Calculated properties

crystal	space group	method	remark	energy of mixing from TeSe2O6 and TiSe2O6 in the P21/c structure [meV/atom]
TiTeSe4O12	P-1	DFT (PBEsol)	doubtful: the cell and its end members may not have kept one structure	1.406